First-principles data

crystal  symmetry  system  method  remark  result
Si(110) with a monolayer of H (one on each outermost Si atom)  -  etch step (*Si)(*SiH)SiF2 + HF(g) + NH3(g) → (*Si)SiF3 + *SiH2 + NH3(g) (HF breaking the Si-Si chain bond, with NH3 as the proton's relay; once the site has reacted with 1 HF), lateral cell size: 1.25 nm²  RPBE//r²SCAN+rVV10  not checked against measurements  co-adsorption energy of the two reactant molecules (negative if bound) -0.51 eV; ΣE(isolated products) − ΣE(isolated reactants) -0.18 eV; ΔE (separated reactants → adsorbed products) -0.12 eV; E$_{des}$ of the gaseous product -0.06 eV
C$_2$H$_6$(ads) on Si-terminated WSi$_2$(112), tetragonal phase  -  -  RPBE//rev-vdW-DF2  the same calculation in rev-vdW-DF2 missed its lab check  adsorption energy (negative values indicate binding) 0.12 eV; E$_{form}$ using CH$_4$ gas and H$_2$ gas as references 0.95 eV
the gas-phase dissociative electron attachment e⁻ + BiF2 → BiF + F⁻  -  -  r²SCAN-D4//ωB97X-D3(BJ)  not checked against measurements  reaction threshold energy from thermochemistry at 0 K 0.56 eV
TiCuGe  Pnma  r2SCAN-relaxed structure, b < a < c  r²SCAN + spin-orbit coupling + Boltzmann transport with a constant relaxation time  the same calculation in r2SCAN missed its lab check on Hall coefficients for a constant mean free path  low-field ordinary Hall constant at 295 K for a field applied along the a direction (positive if hole-like) 0.291 ×10⁻¹⁰ m³/C; low-field ordinary Hall constant at 295 K for a field applied along the b direction (positive if hole-like) 5.62 ×10⁻¹⁰ m³/C; ordinary weak-field Hall coefficient at 295 K with the field along the c axis (negative for electron-like carriers) 4.58 ×10⁻¹⁰ m³/C; ordinary R$_H$ at 295 K (low-field limit, directional average, negative if electron-like) 3.50 ×10⁻¹⁰ m³/C
bixbyite indium oxide  Ia-3  Fe-for-In substitution, charge +1, spin 2, on the In site with 6 O at a mean 2.19 Å, about C2 symmetry, nucleus: In with 6 O at 2.12 to 2.29 Å, 3.33 Å from the atom with the most spin, mean of 2 alike  DD-PBE0 on HSE06 geometries  -  integrated spin magnetization in the atom's Voronoi volume 0.005 electrons
Si$_2$N$_2$O with an amorphous structure  -  one Ne atom, most stable site in a single supercell, center 2.74 Å from the nearest unperturbed host atom, shortest guest–host distance d(Ne–O) = 2.76 Å, static  r²SCAN+rVV10  a learned potential made the glass  QTAIM charge of Ne -0.02 e; max. glass-atom displacement 0.02 angstrom; strain energy of the glass network 0.00 eV
anatase TiO2 with 2 Zn for Ti and 4 Ta for Ti in 12 formula units  -  lowest arrangement found, stress-free, space group P-1, the ideal anatase cell's axes a ≤ b  r²SCAN+rVV10  this method missed its lab check  soft-mode frequency ω$_s$ in the a direction 116 cm⁻¹; ω$_{soft}$ (E ∥ b) 236 cm⁻¹; soft-mode frequency (E ∥ c) 338 cm⁻¹; a-axis soft-mode contribution normalized to the a-axis ionic dielectric constant 0.10; b-axis soft-mode contribution normalized to the b-axis ionic dielectric constant 0.40; soft-mode fraction of the ionic dielectric tensor component ε$_{ion}$,cc 0.18
Ir-on-Ir(111) thermal ALD with Ir[MeC(NMe)2](CO)$_2$ and H$_2$O$_2$ half-cycles  -  doses: 10 Pa for 2 s then 100 Pa for 10 s, with 5 s purges, Me-amd: N,N'-dimethylacetamidinate  a mean-field microkinetic model on optB88-vdW//rev-vdW-DF2 (worse than guessing on published processes)  this model missed its lab check; the model has no sink for the precursor's carbon, so any that stays limits growth; no sign that the precursor is stable  upper temperature limit of the ALD window (scanned from 50 to 400 °C) 275 °C
polar orthorhombic (Pca21) ZrO2 with Y on 12.5% of the cation sites and Ta on 12.5% of the cation sites  -  stress-free, one quasi-random Zr24Y4Ta4O64 cell, uniform polarization reversal with oxygen crossing the cation planes, through Pbcm  r²SCAN+rVV10  not checked against measurements  energy barrier to polarisation reversal, ΔE$_b$ 124.4 meV per formula unit; energy of the polarization-reversed state with respect to the starting state, for a fixed dopant arrangement 0.0 meV per formula unit; P$_s$ = ΔP/2 along the c axis 67.2 μC/cm2
platinum silicide  Pnma  Si vacancy  r²SCAN + dilute-defect thermodynamics  not checked against measurements; the crystal distorts easily, so it may depend on the cell  effective energy of formation of the defect at low temperature, stoichiometric crystal 0.28 eV
solid Ru(C12H21O)(C5Me5) (C12H21O has SMILES C=C(C=C([O-])C(C)(C)C)C(C)(C)C)  -  crystalline molecular solid of P212121 symmetry, 4 formula units per primitive unit cell  r²SCAN-D4//rev-vdW-DF2  the same calculation in rev-vdW-DF2 missed its lab check on differences between like compounds  electronic sublimation energy (no vibrational corrections) 107.6 kJ/mol; sublimation enthalpy at 298 K, estimated as the static lattice energy magnitude minus 2RT 102.7 kJ/mol; dispersion component (D4) of the static energy of sublimation 78.7 kJ/mol
amorphous In-Ga-Zn oxide (In:Ga:Zn = 10:1:1)  -  O atom (bonded to 3 In and 1 Zn; 2.77 Å from the defect) at an O vacancy holding one H (charge -1; as H on metal; the missing O was bonded to 4 In; nearest metals In at 1.7 Å, In at 1.9 Å, In at 2.2 Å, In at 3.1 Å and In at 3.7 Å)  r2SCAN meta-GGA  such values missed their lab check; a learned potential made the glass; it may ionize in a larger cell; metals trap two of the electrons, and in HSE06 such forms are almost never as stable as charge +1  ¹⁷O quadrupolar coupling constant C_Q -2.46 MHz; asymmetry parameter of the nuclear quadrupole interaction 0.65
amorphous Al2O3 with 7.2 OH per nm²  -  reaction O-H* + MoO2Br2 → O-MoO2Br* + HBr at a full inhibitor layer of acetic acid (bound by AcOH + OH* → C2H3O2* + H2O; 5.4 per nm²), 1.11 nm² cell, gas at 10 Pa  transition-state theory on r²SCAN+rVV10  not checked against measurements; one patch of a glass that a learned potential made; the reference layer relaxed to a lower form; the slab has a lower form; with estimated vibrations  Arrhenius parameter E$_a$ for the rate constant from the adsorbed state at 400 °C 1.78 eV; log10 of the attempt frequency for reaction from the adsorbed state in s⁻¹ at 400 °C 13.2; base-10 logarithm of the unimolecular rate constant from the adsorbed state in s⁻¹ at 400 °C -0.1; log10 of the reactive uptake coefficient at 400 °C -10.7
an O vacancy near the interface of amorphous HfO2 on amorphous InGaZnO4  -  0.5 Å into the amorphous InGaZnO4 from interface 2, total charge 0, reaction: the O vacancy + H2 → 2 H on its cations  HSE06 hybrid DFT  one path at one site in one model; the H2 is bound to the site; not checked against measurements  transition-state energy, E$_{TS}$, with the bare neutral site and H$_2$ in the gas phase as the energy zero 1.36 eV; formation energy of the final state from the neutral site and gas-phase H$_2$ 0.65 eV
gas-phase reaction GeH3I → GeH2 + HI  -  -  transition-state theory on CCSD(T)//PBE0-D3(BJ)  not checked against measurements; the saddle lies below the separated products  log10(k∞/s⁻¹) at 200 °C -8.1; log10(k∞/s⁻¹) at 300 °C -4.1; log10(k∞/s⁻¹) at 400 °C -1.3
H$_3$O⁺-assisted Si–O bond cleavage by HF in the low-k organosilicate cluster model Si(CH$_3$)(OH)$_2$-OH in aqueous solution  -  microsolvated by 3 additional H2O, c(preassociated etchant) = 1 mol/L, associative path  PBE0-D3(BJ)/SMD//B3LYP-D4  this method missed its lab check  activation free energy at 25 °C (largest rise from the reactants or any earlier minimum) 66.8 kJ/mol; base-10 logarithm of the per-bond Eyring rate in s⁻¹ at 25 °C and a pre-associated etchant concentration of 1 mol L⁻¹ 1.1